Computed values

When the reaction HfCl4 → HfCl3* + Cl* at a full inhibitor layer of butyltrihydroxysilane (bound by Si(nBu)(OH)3 + OH* → SiC4H11O3* + H2O; 4.2 per nm²) on amorphous HfO2 with 6.7 OH per nm² (1.19 nm² cell, gas at 10 Pa) is calculated with transition-state theory on ωB97M-V//r2SCAN+rVV10 (remark: not checked against measurements; a lower path may exist; from a constrained structure, not a true saddle; one patch of a glass that a learned potential made; the product can fall back, so it assumes a further step that takes 1 s; the reference layer relaxed to a lower form; the top is only an upper limit; the top may be a constrained point on the way into the layer; with estimated vibrations), the log10(r_net / s⁻¹) per site at 150 °C, competing reactions neglected is -9.6, the log10(r_net / s⁻¹) per site at 250 °C, competing reactions neglected is -10.4 and the log10(r_net / s⁻¹) per site at 350 °C, competing reactions neglected is -10.8.
We ran rev-vdW-DF2//r2SCAN+rVV10 on tetrakis(ethylmethylamido)hafnium adsorbed on TiN(111), with a full layer of O in the places of the next N, and H on one O in three (1.62 nm² cell) (remark: not checked against measurements) and found that its adsorption energy for molecular (undissociated) adsorption, negative if favourable is -1.06 eV.
We ran optB88-vdW//r2SCAN+rVV10 on MoO2Cl2 adsorbed on a full inhibitor layer of acetic acid (bound by AcOH + OH* → C2H3O2* + H2O; 5.4 per nm²) on amorphous Al2O3 with 7.2×10¹⁴ OH/cm² (1.11 nm² cell) (remark: not checked against measurements; one patch of a glass that a learned potential made; the reference layer relaxed to a lower form; the slab has a lower form) and found that its adsorption energy for molecular (undissociated) adsorption, negative if favourable is -0.90 eV.
When the reaction O-[C3H9Si]* + Hf(NMe2)4 → O-Hf(NMe2)3* + [C3H9Si]NMe2 (Hf(NMe2)4 = tetrakis(dimethylamido)hafnium) at a full inhibitor layer of (dimethylamino)trimethylsilane (bound by SiMe3(NMe2) + H* → SiC3H9* + C2H7N; 3.4 per nm²) on Si(100)-2×1 fully covered by H–Si–Si–OH dimers with the same orientation along the row (1.18 nm² cell) is calculated with ωB97M-V//r2SCAN+rVV10 (remark: not checked against measurements; from a constrained structure, not a true saddle), the apparent activation energy relative to the separated reactants is 3.29 eV and the activation energy Ea referenced to the adsorbed state is 3.95 eV.